Calculated properties

* radium technetium hydride (RaTcH9) (P63/mmc, #194): r2SCAN mean Bader effective charge QB of Ra 1.62 e, mean Bader effective charge QB of Tc 1.03 e, mean Bader effective charge QB of H -0.29 e
* Li2CaGeBr6 (C2/c, #15): r2SCAN+rVV10 mean Bader effective charge QB of Li 0.90 e, mean Bader effective charge QB of Ca 1.56 e, mean Bader effective charge QB of Ge 1.03 e, mean Bader effective charge QB of Br -0.73 e
* Y2AlS (Cmcm): r2SCAN mean Bader effective charge QB of Y 1.57 e, mean Bader effective charge QB of Al -1.47 e, mean Bader effective charge QB of S -1.68 e
* La6Sb4O12Te3 (Fd-3m, #227): r2SCAN mean Bader effective charge QB of La 2.12 e, mean Bader effective charge QB of Sb 1.70 e, mean Bader effective charge QB of O -1.36 e, mean Bader effective charge QB of Te -1.08 e
* PbZnP2O7 (P21/c, #14): r2SCAN mean Bader effective charge QB of Pb 1.57 e, mean Bader effective charge QB of Zn 1.44 e, mean Bader effective charge QB of P 3.87 e, mean Bader effective charge QB of O -1.54 e
* Mn2Sn intermetallic (P63/mmc, #194): r2SCAN mean Bader effective charge QB of Mn 0.37 e, mean Bader effective charge QB of Sn -0.74 e
* Yb(OH)2Cl (Pnma): r2SCAN+rVV10 mean Bader effective charge QB of Yb 2.21 e, mean Bader effective charge QB of O -1.32 e, mean Bader effective charge QB of H 0.59 e, mean Bader effective charge QB of Cl -0.77 e
* cobalt silicide (Co3Si) (Pmmn, #59): r2SCAN mean Bader effective charge QB of Co -0.06 e, mean Bader effective charge QB of Si 0.17 e
* LiBiSeS (R3m, #160): r2SCAN mean Bader effective charge QB of Li 0.91 e, mean Bader effective charge QB of Bi 1.27 e, mean Bader effective charge QB of Se -1.00 e, mean Bader effective charge QB of S -1.18 e
* CaRuRhGe2 (I-4m2): r2SCAN mean Bader effective charge QB of Ca 1.44 e, mean Bader effective charge QB of Ru -0.53 e, mean Bader effective charge QB of Rh -0.69 e, mean Bader effective charge QB of Ge -0.11 e
* Rb2CoO4 (Pnma): r2SCAN+U mean Bader effective charge QB of Rb 0.89 e, mean Bader effective charge QB of Co 1.68 e, mean Bader effective charge QB of O -0.86 e
* Zr6Zn6N (Fd-3m): r2SCAN mean Bader effective charge QB of Zr 0.99 e, mean Bader effective charge QB of Zn -0.68 e, mean Bader effective charge QB of N -1.90 e
* Fr2AmTe3O12 (R-3m, #166): r2SCAN mean Bader effective charge QB of Fr 0.92 e, mean Bader effective charge QB of Am 2.45 e, mean Bader effective charge QB of Te 3.49 e, mean Bader effective charge QB of O -1.23 e
* HfZrCo2 intermetallic (P4/mmm, #123): r2SCAN mean Bader effective charge QB of Hf 1.34 e, mean Bader effective charge QB of Zr 1.39 e, mean Bader effective charge QB of Co -1.36 e
* sodium palladium chloride (Na2PdCl4) (P4/ncc, #130): r2SCAN mean Bader effective charge QB of Na 0.89 e, mean Bader effective charge QB of Pd 0.66 e, mean Bader effective charge QB of Cl -0.61 e
* HgCdAsBr (Pmma, #51): r2SCAN+rVV10 mean Bader effective charge QB of Hg 0.21 e, mean Bader effective charge QB of Cd 0.76 e, mean Bader effective charge QB of As -0.36 e, mean Bader effective charge QB of Br -0.60 e
* La2AgO4 (I4/mmm): r2SCAN mean Bader effective charge QB of Ag 0.84 e, mean Bader effective charge QB of La 2.12 e, mean Bader effective charge QB of O -1.27 e
* orthorhombic CrVO4: r2SCAN+U mean Bader effective charge QB of Cr 1.94 e, mean Bader effective charge QB of V 2.29 e, mean Bader effective charge QB of O -1.06 e
* Y3P2Se (I4/mmm, #139): r2SCAN mean Bader effective charge QB of Y 1.82 e, mean Bader effective charge QB of P -1.96 e, mean Bader effective charge QB of Se -1.53 e
* CrMn2Zn intermetallic (P4/mmm, #123): r2SCAN mean Bader effective charge QB of Cr 0.15 e, mean Bader effective charge QB of Mn 0.15 e, mean Bader effective charge QB of Zn -0.44 e
* lanthanum indium oxide (La3InO3) (C2/m, #12): r2SCAN mean Bader effective charge QB of La 1.88 e, mean Bader effective charge QB of In -1.42 e, mean Bader effective charge QB of O -1.40 e
* Hf2ZrTaFe8 intermetallic (P3m1, #156): r2SCAN mean Bader effective charge QB of Hf 1.32 e, mean Bader effective charge QB of Zr 1.41 e, mean Bader effective charge QB of Ta 0.62 e, mean Bader effective charge QB of Fe -0.58 e
* K3GdCl6 (P21/c): r2SCAN+rVV10 mean Bader effective charge QB of K 0.87 e, mean Bader effective charge QB of Gd 2.11 e, mean Bader effective charge QB of Cl -0.78 e
* yttrium tantalum cobalt antimonide (YTaCo2Sb2) (Pmn21, #31): r2SCAN mean Bader effective charge QB of Y 1.57 e, mean Bader effective charge QB of Ta 1.25 e, mean Bader effective charge QB of Co -0.84 e, mean Bader effective charge QB of Sb -0.57 e